First-principles data

Formula, Space group, Theory, P–S nearest-neighbor distance [angstrom], Closest S–S contact distance [angstrom], Nb–S nearest-neighbor distance [angstrom], Ag–S nearest-neighbor distance [angstrom]
AgNb2PS10, C2/c, r2SCAN+rVV10, 2.02, 2.02, 2.47, 2.57